reaction SiHCl$_{3}$* → SiCl$_{3}$* + H* on Si-terminated CoSi$_{2}$(111) precovered with 6.3 CH$_{2}$CHCH$_{2}$ per nm², surface cell area 1.12 nm²; harmonic transition-state theory on rev-vdW-DF2 (remark: this method missed its lab check on clean surfaces' barriers; the barrier may be too high, as the path starts above the reactants' lowest state; the surface itself rearranges; the layer rearranges into a higher form than its reference, and a lower one may exist; the search may have missed a lower arrangement of the layer; the barrier may be too low, as DFT didn't follow the whole path; may be too fast, as any rise to the separated fragments isn't counted); log10 of the probability of reaction per impinging gas molecule at 300 °C, provided the layer does not block it: -18.5
isolated Ta adatom on strained Cu(100) (in-plane ε$_{xx}$ = ε$_{yy}$ = −1.5%); transition-state theory on RPBE with r2SCAN+rVV10's prefactor (remark: not checked against measurements; functionals disagree on its spin); per-path rate constant for hopping in the lowest-barrier direction at 25 °C: 1.8 s⁻¹; per-path rate constant for hopping in the lowest-barrier direction at 100 °C: 510 s⁻¹; per-path rate constant for hopping in the lowest-barrier direction at 250 °C: 310000 s⁻¹; per-path rate constant for hopping in the lowest-barrier direction at 400 °C: 1.1e+07 s⁻¹
*(CH$_{3}$)$_{3}$CNH$_{2}$ → *(CH$_{3}$)$_{3}$CNH + *H on CH$_{2}$CHCH$_{2}$*-precovered Mo(110), 2.7 CH$_{2}$CHCH$_{2}$* nm⁻², surface cell area 1.12 nm²; RPBE//rev-vdW-DF2 (remark: the barrier may be too high, as the path starts above the reactants' lowest state); change in transition-state energy from the clean surface, with both energies relative to the gas: 0.75 eV
CdF$_{2}$(111), reaction Cd* + 2 F* + 2 HCOOH(g) → Cd vacancy + Cd(HCOO)2(g) + 2 HF(g) at a top Cd atom (originally bonded to 7 F), 1.50 nm² surface cell; HSE06-D3(BJ)//r2SCAN+rVV10 (remark: r2SCAN+rVV10 missed its lab check on which materials etch); energy change of the overall reaction per etched atom: 3.41 eV
single Mn adatom on 3% biaxially tensile-strained Ta(110); transition-state theory on r2SCAN+rVV10 (remark: not checked against measurements); per-path rate constant for hopping in the lowest-barrier direction at 25 °C: 2e+06 s⁻¹; per-path rate constant for hopping in the lowest-barrier direction at 100 °C: 3.4e+07 s⁻¹; per-path rate constant for hopping in the lowest-barrier direction at 250 °C: 8.6e+08 s⁻¹; per-path rate constant for hopping in the lowest-barrier direction at 400 °C: 5.2e+09 s⁻¹
rhombohedral LaAlO$_{3}$, substitutional zinc on the aluminum site, charge -1, atom: O with 1 Al at 1.83 Å, 1 Zn at 2.03 Å and 4 La at 2.44 to 2.90 Å, 2.0 Å from the defect; PBEsol ΔSCF on r2SCAN geometries (remark: such values missed their lab check); O 1s BE shift vs. pristine crystal: -0.45 eV
o-HfO$_{2}$ in Pca2$_{1}$, No. 29, complex of substitutional yttrium on the hafnium site and substitutional yttrium on the hafnium site, charge -1, spin 1/2, about C1 symmetry, nucleus: O with 2 Hf at 2.12 to 2.15 Å, 1 O at 2.37 Å and 1 Y at 2.38 Å, with the most spin; r2SCAN on HSE06 geometries (remark: this charge is never the stable one; the electron may be partly the host's own; in a test radical the isotropic part was over 25% off the all-electron value); a$_{iso}$(¹⁷O): -77.5 MHz; axial component of the ¹⁷O hyperfine tensor, (A∥ − A$_{iso}$)/2: -90.4 MHz
Rh(100) slab with a CO adsorbate layer, surface cell area 1.16 nm²; RPBE//rev-vdW-DF2 (remark: a forced packing, past saturation; lies above a mixture of thinner and denser layers in rev-vdW-DF2); mean adsorption energy (per adsorbate, negative for favorable adsorption) at a surface density of 14.6 nm⁻²: -0.88 eV
parallel bilayer HfS$_{2}$, AbC AbC → AbC BcA sliding, registry given bottom first, anions in caps; optB86b-vdW (remark: not checked against measurements); theoretical interlayer shear strength, sliding out of AbC AbC stacking: 472 MPa
AlN, complex of substitutional boron on the aluminum site and substitutional gallium on the aluminum site, charge +1, spin 1/2, about C1 symmetry, nucleus: Al with 4 N at 1.86 to 1.88 Å, 1.88 Å from the atom with the most spin, the higher in isotropic coupling's size of 2 such; HSE06 hybrid DFT (remark: the isotropic part lacks core polarization); ²⁷Al principal hyperfine constant A$_{ii}$ (smallest in magnitude): -25.7 MHz; intermediate-magnitude principal component of A(²⁷Al): -29.1 MHz; largest-magnitude principal value of the ²⁷Al hyperfine tensor: -29.8 MHz
one F atom on free-standing monolayer h-BN with a single B vacancy whose 3 rim atoms are replaced by O; transition-state theory on r2SCAN+rVV10 (remark: not checked against measurements; bonds of the sheet break open; rough, by a factor of ten or more; no tunnelling); log10 of the hopping rate in 1/s over the barrier through the sheet, from the landing position at 25 °C: -17.3; log10 of the prefactor for crossing the barrier through the sheet in s⁻¹, from where it lands, 25 °C: 12.6; log10 of the hopping rate in 1/s over the barrier through the sheet, from the landing position at 400 °C: -0.6; log10 of the prefactor for crossing the barrier through the sheet in s⁻¹, from where it lands, 400 °C: 12.6
F⁻ formation from gaseous TiF$_{4}$(CO) by electron-induced ion-pair dissociation, leaving TiF$_{3}$(CO)⁺; CCSD(T)//ωB97X-D3(BJ) (remark: not checked against measurements); 0 K thermochemical threshold energy: 10.38 eV
wurtzite BeO in P63mc, vacancy of O, net spin 1 μB at charge -1 and 0 μB at charge -2; DD-r2SCAN (remark: one charge is never the lowest (negative U); a lower electronic state was found; such values missed their lab check); E$_{rel}$ (q = -1, from the q = -2 geometry): 1.97 eV; Huang–Rhys factor for lattice relaxation after the charge-state change -2 → -1, evaluated in charge state -1: 31; effective phonon frequency ħΩ for charge state -1 in the -1/-2 configuration coordinate diagram: 58 meV; E$_{rel}$ (q = -2, from the q = -1 geometry): 2.24 eV; Huang–Rhys factor for lattice relaxation after the charge-state change -1 → -2, evaluated in charge state -2: 35; effective phonon frequency ħΩ for charge state -2 in the -1/-2 configuration coordinate diagram: 58 meV
4H-SiC in P63mc, As on Si's site next to Mg on Si's site, 4H polytype, charge 0, spin 1/2, on the quasi-cubic site of Si and the quasi-cubic site of Si, about C1 symmetry, nucleus: Si with 4 C at 1.85 to 1.89 Å, 1.85 Å from the atom with the most spin, the higher in isotropic coupling's size of 2 such; r2SCAN on HSE06 geometries (remark: the isotropic part lacks core polarization); isotropic hyperfine constant a(²⁹Si): 27.4 MHz; ²⁹Si anisotropic hyperfine parameter b (with A∥ = a + 2b): 0.65 MHz
the reaction Si3H8* → SiH3SiHSiH3* + H* on Si-terminated Mo3Si(110) precovered with 7.4 Br per nm², 1.35 nm² cell; optB88-vdW//rev-vdW-DF2 (remark: the same calculation in rev-vdW-DF2 missed its lab check on clean surfaces' barriers; the layer rearranges into a higher form than its reference, and a lower one may exist; the saddle has no imaginary mode on a rigid slab); reverse barrier height, E$_{b}$,rev, from products at infinite separation on the surface: 0.36 eV
IrSi in Pnma, Mo migration by the interstitial mechanism, axes b < a < c; RPBE on r2SCAN geometries (remark: not checked against measurements); E$_{m}$ along [010]: 1.46 eV; migration barrier in all three dimensions: 1.63 eV; formation energy of the highest transition state for Mo migration, referenced to bulk Mo: 4.27 eV
slab of Ge(111) whose top-layer atoms are each capped with one H, etch step (*Ge)3Ge(OH) + H2O(g) + NH3(g) → (*Ge)2Ge(OH)2 + *GeH + NH3(g) (H2O breaking the Ge-Ge back bond, with NH3 as the proton's relay), 1.25 nm² surface cell; r2SCAN+rVV10 (remark: its k-points omit Γ, so the gap may be too wide); highest occupied level of the slab relative to the vacuum level before reaction: -4.75 eV; vacuum-aligned LUMO level of the starting slab: -3.27 eV; highest occupied energy level of the slab relative to vacuum after the reaction step and removal of any gaseous product: -4.85 eV
a-In-Zn-O (cation ratio In:Zn = 5:1), O atom (bonded to 3 In at 2.03 to 2.12 Å), quenched, defect-free, sample ID 7; LAK on r2SCAN geometries (remark: such values missed their lab check; a learned potential made the glass); oxygen-17 quadrupolar coupling C_Q: 4.31 MHz
wurtzite-structure GaN containing 16.7 at.% calcium and 16.7 at.% zirconium relative to total cations, (0001) layer biaxially strained by 0%, one quasi-random Ga$_{32}$Ca$_{8}$Zr$_{8}$N$_{48}$ structure, one polar domain; r2SCAN+rVV10 (remark: this method missed its lab check); d$_{33}$,f along the film normal: 6.95 pm/V
a bilayer of PtSSe (Se-Pt-S from the bottom) on PtSSe (S-Pt-Se from the bottom) midway between AbC AbC and AbC BcA stacking, sites lettered from the bottom, anions in capitals; HSE06-D3(BJ) on r2SCAN+rVV10 geometries (remark: not checked against measurements; sensitive to the layer spacing, which this method didn't relax); stacking energy relative to AbC AbC: 46.73 meV per unit cell
ordered Ga$_{0.25}$Al$_{0.75}$P in P$\bar{4}$3m, No. 215, substitutional yttrium on the aluminum site, atomically ordered alloy, each species in equilibrium with its pure elemental phase; rev-vdW-DF2 with HSE06 band edges (remark: not checked against measurements); defect formation energy at mid-gap: 0.35 eV; equilibrium charge state for a mid-gap Fermi level: 0.00 e
InGaZnO$_{4}$ (amorphous), reaction In-O + H2S → In-SH + H-O of one molecule with one In-O bond, at one 2.09 Å bond chosen for a low-lying TS, where the attacked In has 5 O neighbors and the leaving O has 1 Zn and 2 In, at 93° and 132° to the bond; r2SCAN on r2SCAN+rVV10 geometries (remark: the same calculation in r2SCAN+rVV10 missed its lab check on reaction energies; a learned potential made the glass; other bonds change too; the search is unsure in glasses with a metal; the molecule falls apart with next to no barrier; includes a lasting rearrangement of the glass); product-state energy with the free molecule plus empty glass as the zero of energy (negative = more stable): 0.38 eV
NbN in P$\bar{6}$m2, No. 187, one O atom captured by the N monovacancy, O adjacent to 6 Nb and 2 N; r2SCAN meta-GGA (remark: rough, from a coarse k-mesh); defect relaxation volume: 0.6 Å3
α-cristobalite SiO2(101) with 4.9 single silanols per nm², after adding 4.9 HCl per nm², one impact of a neutral 25 eV Ar atom, incident along the normal, aimed at a point 0.1 Å from the highest Si atom, on a line that passes 1.42 Å from Cl 2.3 Å above the top and 0.07 Å from H 0.8 Å above the top, slab at 0 K, depths below the host's highest atom, negative above it; r2SCAN molecular dynamics (remark: the total energy wasn't well conserved; one trajectory, not a mean); kinetic energy of the impinging particle at a simulation time of 1.2 fs: 25.00 eV; kinetic energy of the impinging particle at a simulation time of 7.1 fs: 24.89 eV; kinetic energy of the impinging particle at a simulation time of 13 fs: 24.14 eV; kinetic energy of the impinging particle at a simulation time of 19 fs: 21.15 eV; kinetic energy of the impinging particle at a simulation time of 24 fs: 17.33 eV; kinetic energy of the impinging particle at a simulation time of 26.7 fs: 16.15 eV